Calculated properties

DFT (r2SCAN) run on BaPd₄Si₄ (I4/m) finished: (ρλ)_max (worst transport axis) = 89.9 ×10⁻¹⁶ Ω m²
DFT (r2SCAN) run on GaPd₄Si₃Sr₂ (P4̄m2) finished: (ρλ)_max (worst transport axis) = 25.4 ×10⁻¹⁶ Ω m²
DFT (r2SCAN) run on CoNi₁₄Pd (Amm2) finished: (ρλ)_max (worst transport axis) = 9.15 ×10⁻¹⁶ Ω m², transport spin polarization Pt = 64 %
DFT (r2SCAN) run on Li₄NbO₁₂Te₂Zr (P1) finished: (ρλ)_max (worst transport axis) = 51.8 ×10⁻¹⁶ Ω m²
DFT (r2SCAN) run on FeIr₂Rh (P4/mmm) finished: (ρλ)_max (worst transport axis) = 11.2 ×10⁻¹⁶ Ω m²
DFT (r2SCAN) run on CuIrMg₄ (I422) finished: (ρλ)_max (worst transport axis) = 41.4 ×10⁻¹⁶ Ω m²
DFT (r2SCAN) run on AlNi₉Zr₂ (P4/mmm) finished: (ρλ)_max (worst transport axis) = 42.3 ×10⁻¹⁶ Ω m², transport spin polarization Pt = 4 %
DFT (r2SCAN) run on Sr3Pt3Zn (Cmcm) finished: (ρλ)_max (worst transport axis) = 30.8 ×10⁻¹⁶ Ω m²
DFT (r2SCAN) run on Ge₂Ti₂W (P4/mbm) finished: (ρλ)_max (worst transport axis) = 30.6 ×10⁻¹⁶ Ω m²
DFT (r2SCAN) run on CNiPdY₂ (P4/mmm) finished: (ρλ)_max (worst transport axis) = 23.1 ×10⁻¹⁶ Ω m²
DFT (r2SCAN) run on Cd₂Li₄Sn (R3̄m) finished: (ρλ)_max (worst transport axis) = 31.1 ×10⁻¹⁶ Ω m²
DFT (r2SCAN) run on Ba₂InO₄ (I4/mmm) finished: (ρλ)_max (worst transport axis) = 90.4 ×10⁻¹⁶ Ω m², transport spin polarization Pt = -100 %
DFT (r2SCAN) run on V₂Zn (P2₁/m) finished: (ρλ)_max (worst transport axis) = 25.2 ×10⁻¹⁶ Ω m², transport spin polarization Pt = 8 %
DFT (r2SCAN) run on Yb4Ni10Ga21 (C2/m) finished: (ρλ)_max (worst transport axis) = 60.5 ×10⁻¹⁶ Ω m²
DFT (r2SCAN) run on Al₂LaNi₂ (Fddd) finished: (ρλ)_max (worst transport axis) = 19.8 ×10⁻¹⁶ Ω m²
DFT (r2SCAN) run on Ge₂PdZr₂ (P4/mbm) finished: (ρλ)_max (worst transport axis) = 25.9 ×10⁻¹⁶ Ω m²